| Crystal | Space group | System | Functional | Result |
|---|---|---|---|---|
| (010) Ag1 Ta1 W3 surface | Cm | 4.6 Å slab | GGA-PBEsol | surface formation energy 2.61 J/m² |
| ordered Hf0.5Ti0.5C | R-3m | - | GGA-PBE | a 3.189 Å; unit cell dimension c 15.54 Å |
| transjordanite (Ni2P) | - | neutral P(Ni) (11-fold site), 27-atom supercell, Ni-rich conditions | GGA-PBEsol | energy of formation 4.15 eV |
| S1 Se1 W1 | C2/m | P(S) (site 1 of 2), 1 of 8 replaced | PET-OMat-S+D3(BJ) (machine-learned potential) | energy of substitution 1.47 eV |
| (010) Ir1 Ni1 Si2 surface | Pmn2_1 | 10.5 Å slab | optB88-vdW | electronic density of states near the Fermi level (within about 0.2 eV) 0.592 states/eV per atom |
| (010) Si1 Ti1 surface | Cmmm | 8.2 Å slab | GGA-PBEsol | electronic density of states near the Fermi level (within about 0.2 eV) 0.852 states/eV per atom |
| ordered W0.75Mo0.25Si2 | P2/m | neutral V(W) (site 2 of 2), 24-atom host supercell, chemical potentials taken from the elemental phases | GGA-PBE | energy of formation 3.02 eV |
| Bi1 S2 Sb3 Te4 | Cm | - | MACE-MPA-0 (machine-learned potential) | average volume per atom 33.8 Å³ per atom |
| (11-20) Ge1 Si5 surface | P3m1 | 7.8 Å thick hydrogen-passivated film | optB88-vdW | ionization potential (IP) 4.97 eV |
| ordered In0.2Al0.8P0.6As0.4 | Cm | - | PET-OMat-S (machine-learned potential) | average volume per atom 22.8 Å³ per atom |
| HfZr3Ti2N6 | Cm | neutral N interstitial, 36-atom cell | GGA-PBEsol | electronic density of states near the Fermi level (within about 0.4 eV) 0.346 states/eV per atom |
| Ge2 Sb1 Sc1 Te5 | P3m1 | neutral V(Ge) (site 2 of 2), 36-atom host supercell, chemical potentials taken from the elemental phases | rev-vdW-DF2 | energy of formation 0.57 eV |